DFT results

## CN on O-precovered Ru(0001) (9.8 O/nm²), 1.02 nm² cell
rev-vdW-DF2 results
shortest C–Ru bond length between adsorbate and surface: 1.98 Å
shortest N–Ru bond length between adsorbate and surface: 2.43 Å
r(C–N) within the adsorbate: 1.22 Å